Computed values

formula & symmetry & case & functional & remark & result \\
\hline
clean Pt(111) surface & - & surface Pt atom (bonded to 9 Pt, and to Mo of the adsorbate; 0.1 Å above the adsorbate-free surface's top heavy atom) beside the adsorbed product of the step MoO2Cl2 → MoO2Cl* + Cl*, areal coverage of 0.94 per square nanometer & r²SCAN on r²SCAN+rVV10 geometries & the program warned about the relaxation's electronic state; the product may have lower forms & Pt Bader charge (ground state) -0.27 e; net Bader charge of the core-ionized platinum atom, core-hole charge included -0.21 e \\
gas-phase oxidative addition CoCp(CO) + CH3CH2I → Co(C2H5)CpI(CO) & - & - & ωB97X-D3(BJ) & - & ΔS‡ for the triplet channel referenced to the isolated reactants (T = 298 K, p = 1 bar) -167.8 J/(mol K); zero-point energy contribution to the activation enthalpy relative to the separated reactants on the triplet pathway -5.4 kJ/mol \\
gaseous IrMeCl & - & name: chloro(methyl)iridium & ωB97M-V without VV10//ωB97X-D3(BJ) & a ground state's spin is unsure & net dipole moment 3.07 D \\
InGaZnO$_{4}$ in the amorphous phase & - & Ga atom (bonded to 4 O; 3.59 Å from the defect) at interstitial H (charge +1; as a hydroxyl; nearest metals Zn at 2.4 Å, Zn at 2.5 Å, Zn at 2.5 Å, In at 2.7 Å and Ga at 2.9 Å) & r²SCAN & such values missed their lab check; a learned potential made the glass; the sign means little, as η is near 1 & ⁷¹Ga quadrupolar coupling constant C_Q -17.0 MHz; η (EFG) 0.99 \\
α-cristobalite SiO2(101) with 4.9 NH2 per nm² & - & band of the C-H stretch of CH3 bonded to N (the lower in wavenumber of 2 such; one mode per cell) at the reacting site after the step N-H* + Hf(NEtMe)4 → N-Hf(NEtMe)3* + HNEtMe, 1.6 nm² cell & r²SCAN+rVV10 & such values missed their lab check in r2SCAN+rVV10; one of several forms of this termination; the product may have lower forms & harmonic normal-mode frequency 2915 cm⁻¹; Morse estimate of the anharmonic vibrational wave number 2788 cm⁻¹; ν̃_harm with H replaced by ²H 2099 cm⁻¹ \\
gaseous W(CO)(N2) & - & name: carbonyl(dinitrogen)tungsten & ωB97M-V//ωB97X-D3(BJ) & a ground state's spin is unsure & W 5d component of the MO emptied upon vertical ionization 61 %; C 2p component of the MO emptied upon vertical ionization 16 %; O 2p component of the MO emptied upon vertical ionization 14 %; N 2p component of the MO emptied upon vertical ionization 8 %; root-mean-square radius of the orbital emptied on vertical ionisation 1.9 Å \\
restructured amorphous Al$_{2}$O$_{3}$ surface bearing OH groups following uptake of 5.4 HF per nm² & - & 1.11 nm² surface cell & HSE06//r²SCAN+rVV10 & a rebuilt layer, which a real surface needn't reach; one patch of a glass that a learned potential made & vacuum level offset between the modified and unmodified surfaces (modified minus unmodified), referenced to the bulk-like region of the slab 0.52 eV \\
gaseous Hdmap & - & name: 1-dimethylamino-2-propanol & B2GP-PLYP-D3(BJ)//ωB97X-D3(BJ) & - & vertical ionisation energy (VIE) 8.75 eV; IE_ad 7.51 eV \\
fluorinated monoclinic HfO$_{2}$($\bar{1}$11) surface (18.3 F/nm²) & - & surface F atom (bonded to Hf, and to Hf of the adsorbate; 0.5 Å below the adsorbate-free surface's top heavy atom; one of 3 alike) beside reacted HfI4 (split into HfI3 (on F) and I (on Hf)), areal coverage of 0.76 per square nanometer & PBEsol ΔSCF on r²SCAN+rVV10 geometries & its lab check passed, but had no case like this; the surface is metastable, as it has a lower form; other products may be lower & BE(F 1s) relative to E$_{vac}$ of the surface prior to adsorption (single-line experimental calibration) 691.79 eV \\
wurtzite Al$_{0.67}$Sc$_{0.33}$N doped with 16.7% B on the cation sites & - & (0001) epitaxial film, -2% biaxial strain, alloy modeled by one Al$_{24}$Sc$_{16}$B$_{8}$N$_{48}$ SQS & r²SCAN & the same calculation in r2SCAN+rVV10 missed its lab check & squared thickness-mode coupling factor k_t² 7.1 % \\
the reaction Ru(Me-amd)(CO)* → Ru(Me-amd)* + CO* on Al-terminated RuAl(100) & - & Me-amd: N,N'-dimethylacetamidinate & RPBE//rev-vdW-DF2 & this method puts whole depositions too far uphill & ΔE of reaction with adsorbates at infinite separation 2.03 eV \\
O vacancy near the interface of amorphous Al$_{2}$O$_{3}$ on cubic bixbyite In$_{2}$O$_{3}$(001) & - & 0.1 Å into the amorphous Al2O3 from interface 1, total charge +2, reaction: H in the O vacancy + H on a nearby anion → the vacancy + H2 & r²SCAN & one path at one site in one model; an end point may not be fully relaxed; may include a change elsewhere in the stack; more than one step, with one saddle converged; the reactants have a lower arrangement; not checked against measurements & activation barrier in the forward direction 0.10 eV \\
cubic W & Im$\bar{3}$m, cubic & randomly distributed B interstitials, 6.0 defects per 100 lattice sites & GGA-PBEsol & - & ρ 19.0 g/cc; ΔV/V$_{0}$ vs. the defect-free crystal with equal site count (uncertainty ≥ 0.5 percentage points) 3.7 % \\
gaseous Co(iPr-amd)⁺ & - & cation of: (N,N'-diisopropylacetamidinato)cobalt & ωB97M-V//ωB97X-D3(BJ) & - & lowest-energy spin multiplicity 4 \\
hexagonal NbN & P$\bar{6}$m2, hexagonal & molybdenum diffusion via vacancies, substitutional on the Nb site, paired with V_Nb & r²SCAN & not checked against measurements & impurity–vacancy binding energy (positive if attractive) 0.09 eV \\
In-doped ZnO (P63mc, 1.39% of Zn sites substituted, 5.9×10²⁰ cm⁻³) & - & non-SOC calculation, ordered array of neutral impurities, host at its undoped r2SCAN lattice constants & r²SCAN & the same calculation in HSE06 missed its lab check & c-axis electron conductivity mass of the pristine host under equivalent rigid-band n-type doping 0.385 m₀; rigid-band optical mass m*$_{opt}$ perpendicular to c of the undoped crystal at matched electron density 0.401 m₀ \\
CH$_{2}$CHCH$_{2}$* → CH$_{2}$CCH$_{2}$* + H* on Mo(111) & - & - & r²SCAN+rVV10//rev-vdW-DF2 & not checked against measurements & ΔE of reaction with adsorbates at infinite separation -0.12 eV \\
tetragonal PbTiO$_{3}$ & P4mm, tetragonal & nickel substituting for lead & HSE & this method missed its lab check on levels & emission bandwidth at room temperature for hole capture by a center of charge -1 0.74 eV \\
dissociation of adsorbed CH$_{2}$NH into adsorbed CHNH and an adsorbed H atom on Si-terminated IrSi(011) (axes b < a < c) & - & - & harmonic transition-state theory on rev-vdW-DF2 & this method missed its lab check on barriers & log10 k$_{f}$(200 °C) in s⁻¹ 10.2; log10 k$_{f}$(300 °C) in s⁻¹ 10.7; log10 k$_{f}$(400 °C) in s⁻¹ 11.1; log10 of the reverse rate coefficient in s⁻¹ per surface site at 300 °C, for unit coverages of the reacting species 7.5; log10 of the probability of reaction per surface impingement from the gas at 300 °C 0.0 \\
regular Si-Si bond with added H and OH near the interface of nitrided SiO2 on Si(001) & - & 1.2 Å on the silicon side of interface no. 1 & HISS & one site in one model; one charge is only metastable; a lower structure may be missing; its rebonding leaves an atom further out short of a bond; the defect moves or rebonds away from this site; the same calculation in HSE06 missed its lab check & E(0/-1) − E$_{V}$, with E$_{V}$ of Si 3.02 eV; E(0/-2) − E$_{V}$, with E$_{V}$ of Si 2.46 eV; E(-1/-2) − E$_{V}$, with E$_{V}$ of Si 1.90 eV \\
rutile cell of 12 TiO$_{2}$ formula units with 2 Ti replaced with Nd and 1 O atom removed & - & lowest-energy arrangement identified, unstressed, P1, a ≤ b in the ideal rutile setting, single-domain constant-strain response at 0 K & LDA & the same calculation in r2SCAN+rVV10 missed its lab check; the rutile cell is partly reconstructed; the rutile cell can't hold a distortion that may lower it; the cell is polar, so this may be a frozen ferroelectric's response; undoped rutile TiO2 comes out much too soft & smallest eigenvalue of the static dielectric tensor 32.2; middle eigenvalue of the static dielectric tensor 49.0; static dielectric constant ε$_{s}$ (largest principal component) 56.0 \\
gaseous Al(OiPr)2 & - & name: diisopropoxoaluminium & ωB97X-D3(BJ) & - & E$_{ZPE}$ 5.391 eV \\
polar orthorhombic (Pca21) ZrO2 with Gd on 6.25% of the cation sites and compensating vacancies on 1.56% of the O sites & - & (001) film at -2% biaxial strain, one quasi-random Zr30Gd2O63 cell & r²SCAN & not checked against measurements & a lattice parameter 5.186 Å; lattice parameter b 4.997 Å; unit-cell edge c 5.207 Å \\
first intermediate in the aqueous cleavage of the Si-C bond of Si(OH)F2-CH2SiH3 (a cluster model of SiC or SiCO) by HF2⁻ & - & 3 further explicit waters, etchant at 1 mol/L, associative path; at this point: adduct & ωB97M-V/SMD//B3LYP-D4 & - & Si-C WBO (bond to leaving group) 0.70; partial charge on the central Si from IAO population analysis 1.86 e; IAO charge q(C) of the leaving atom -1.11 e \\